{"compound": "interstitially dissolved C at the 61.9° Σ17 asymmetric boundary between (1 5̄ 5) and (7̄ 1̄ 1) grain faces in bcc Mo", "system": "site ranked 2 of 64 from the most stable by a learned potential, 0.71 solute atoms per nm²", "method": "DFT-r2SCAN", "remark": "not checked against measurements", "segregation energy, E_seg = E(segregated) − E(most stable site in bulk Mo) [eV]": -2.04}